First-principles data

Compound  Symmetry  Case  experiment  Method  Result
Ga4AuPd3(3-1-21)  R3  -  -  r²SCAN  surface formation energy 1.08 J m-2
Mg7HgZn4O12  P3m1  -  -  r2SCANh  calculated Eg^SOC 2.70 eV; density ρ 5.79 g cm⁻³; ΔE vs. competing phases 106 meV/atom
Mo7AgSe16  Cm  -  -  r2SCAN+rVV10  maximum magnetic moment on an individual atom 0.35 Bohr magnetons; μ_0M_s 0.00 T; ferromagnetic stabilization energy relative to the lowest competing magnetic order -5 meV per magnetic atom
InSbSi2Te6  R3  temperature: 300, doping: 20  -  scattering in proportion to the density of states in r2SCAN with spin-orbit coupling  n-type Seebeck coefficient S (n = 10²⁰ cm⁻³, T = 300 K, scattering rate ∝ DOS) -93 uV/K; p-type Seebeck coefficient S (10²⁰ cm⁻³, 300 K, DOS-proportional scattering) 160 uV/K
Pb3As2Te2S4  R-3m  -  -  r2SCAN+rVV10  E_f -0.36 eV/atom
yavapaiite-type BaGeP2O8  -  -  -  r2SCAN+rVV10  elongation of the Wulff shape 1.08; equilibrium morphology flatness 1.227; surface area fraction of the dominant form on the equilibrium crystal shape 53 %; weighted surface energy of the Wulff shape 0.93 J m-2; ΔEf (5 nm particle) -2.514 eV/atom; particle sphericity from the Wulff construction 0.89
Mg3WN4  Pmn21  -  -  an optimally tuned hybrid with spin-orbit coupling  calculated band-gap energy 5.25 eV
Ta2SrO6  Pnma  -  -  r²SCAN  ion-clamped dielectric constant (r²SCAN) 4.47
ScBiCa2O6  P21/c  -  -  derived from HSE06, and from the study of self-trapping (r2SCAN, with the carrier's self-interaction removed), with any spin-orbit correction  calculated energy gap, corrected for any spin-orbit coupling, minus the depth of the self-trapped hole (STH) state measured from the VBM 2.42 eV
InPt2Tb  P63/mmc  -  -  r²SCAN  G-modulus 42 GPa; Young's modulus of elasticity 114 GPa
Hf5Sn2  R-3m  (10-17) surface  -  r²SCAN  surface formation energy 1.45 J m-2
beta′-MoO3(001)  P21/c  -  -  r2SCAN+U  surface formation energy 0.29 J m-2
In5Cu2Zr4(10-1)  P2/m  -  -  r²SCAN  surface formation energy 1.20 J m-2
Ti2CN  R-3m  -  -  r2SCAN+rVV10  V/N 9.7 Å³ per atom
ZrSnF6  P2/c  -  ZrSnF6 (phase not stated): density 4.21 g/cm³ (298 K)  r²SCAN  density ρ 4.83 g cm⁻³; ΔE vs. competing phases -7 meV/atom; cohesive energy 5.19 eV/atom
Ta6LiO15  Pmc21  -  -  r²SCAN  G-modulus 81 GPa; Young's modulus of elasticity 211 GPa
TaW3  Fm-3m  interstitial N  -  r²SCAN  binding energy for single-N insertion 0.08 eV; ΔV on adding one N atom 8.0 Å3; change in the cell's net magnetic moment due to a single nitrogen interstitial 0.00 Bohr magnetons
WMnYKO6  P21  V_O^{×} center  -  r²SCAN  change in net magnetic moment per vacancy 0.00 Bohr magnetons
MnTmO3  Pnma  -  -  r2SCAN+U  bulk modulus B0 183 GPa
Zr2GeAsTe2  P-4m2  -  -  r2SCAN+rVV10  magnetic moment 0.00 Bohr magnetons per atom
K2ZrTe3  P21/c  -  -  r²SCAN  V/N 37.0 Å³ per atom
GaS2H(210)  Pna21  -  -  r2SCAN+rVV10  E_vac − E_CBM (semilocal DFT) 3.67 eV; E_vac − E_VBM (semilocal DFT) 6.63 eV
AlSbO4  Cmmm  -  -  r²SCAN  G-modulus 135 GPa; Young's modulus of elasticity 337 GPa
CrSi2-type NbGe2  -  Ga as a dilute alloying solute  -  r²SCAN  gallium heat of solution -0.26 eV; solution energy of Ga referenced to its chemical potential at saturation -0.07 eV; change in supercell volume due to one Ga atom 0.2 Å3; change in heat of solution ΔH_sol on going from the elemental reference to saturation 0.18 eV